* *MoF$_6$ + *SiCl$_3$ → *MoF$_5$ + *SiCl$_3$F on Si-terminated Mo$_3$Si(110): harmonic transition-state theory on optB88-vdW//rev-vdW-DF2 (remark: the same calculation in rev-vdW-DF2 missed its lab check on barriers; the saddle is only one stage's, and another may be higher; DFT didn't follow the whole path) log10 of the forward rate constant in site⁻¹ s⁻¹ at 200 °C and unit coverages -0.4, log10 of the forward rate constant in site⁻¹ s⁻¹ at 300 °C and unit coverages 1.5, log10 of the forward rate constant in site⁻¹ s⁻¹ at 400 °C and unit coverages 2.9, log10 of the backward rate constant in site⁻¹ s⁻¹ at 300 °C and unit coverages 0.2